Simulation summary

Formula & Symmetry & Theory & Remark & Result \\
\hline
half-Heusler HfPtPb & No. 216 & OFR2 & - & hole mass (harmonic mean over directions) 0.257 m_e \\
Cu1 S1 Te1 Y1 & No. 8 & hybrid DFT (HSE06) & - & hole mass (harmonic mean over directions) 0.334 m_e; energy of mixing from YCuS2 and YCuTe2 in the P3m1 structure 36.33 meV/atom \\
ordered Ga$_{0.25}$Al$_{0.75}$As$_{0.5}$P$_{0.25}$Sb$_{0.25}$ & No. 6 & DFT (r2SCAN) & - & hole mass (harmonic mean over directions) 0.249 m_e; highest zone-centre vibration of the computed cell 409.2 cm⁻¹; energy of mixing from GaAl3As3Sb and GaAl3P3Sb in the Amm2 structure 1.049 meV/atom \\
N1 O2 Pb1 Sb1 & No. 46 & DFT (LDA) & doubtful: the gap is so narrow that the bands may be inverted & hole mass (harmonic mean over directions) 0.484 m_e \\
B1 Mg1 N3 Sr2 & No. 123 & DFT (r2SCAN) & - & hole mass (harmonic mean over directions) 0.891 m_e \\
BaSrCdBr6 & Imm2 & DFT (PBEsol) & doubtful & hole mass (harmonic mean over directions) 1.026 m_e \\
Al1 Ga2 In3 Sb6 & No. 21 & DFT (r2SCAN) & - & hole mass (harmonic mean over directions) 0.057 m_e \\
Ge1 P2 Sr1 & No. 122 & DFT (PBEsol) & - & hole mass (harmonic mean over directions) 0.299 m_e; shear modulus (Hill average) 16.02 GPa; Young's modulus (Hill average) 43.59 GPa; elastic constant C11 123.3 GPa; elastic constant C12 54.17 GPa \\
F1 Na1 Rb2 Te1 & No. 123 & DFT (LDA) & - & hole mass (harmonic mean over directions) 0.491 m_e \\
As1 Br1 Te1 & No. 156 & r²SCAN+D4 & - & hole mass (harmonic mean over directions) 0.680 m_e \\
Al1 As2 In2 Sb1 & No. 44 & r²SCAN+D4 & - & hole mass (harmonic mean over directions) 0.089 m_e \\
Mg1 O5 Ti1 Zr1 & No. 36 & mBEEF & doubtful & hole mass (harmonic mean over directions) 1.253 m_e \\
Ca1 Mg3 N6 Sb2 & No. 1 & DFT (PBEsol) & doubtful & hole mass (harmonic mean over directions) 0.555 m_e \\
CsZnP & P-6m2 & DFT (r2SCAN) & - & hole mass (harmonic mean over directions) 0.260 m_e \\
H4 In3 S4 Tl1 & No. 1 & HSE06+D3(BJ) & - & hole mass (harmonic mean over directions) 1.673 m_e; highest zone-centre vibration of the computed cell 4294 cm⁻¹; energy of mixing from InHS and TlHS in the P-1 structure -5.100 meV/atom \\
Ag1 Be1 Na1 Se4 Si1 & No. 82 & DFT (PBEsol) & - & hole mass (harmonic mean over directions) 1.182 m_e; shear modulus (Hill average) 12.58 GPa; Young's modulus (Hill average) 34.76 GPa; elastic constant C11 81.18 GPa; elastic constant C12 44.24 GPa; elastic constant C13 43.80 GPa \\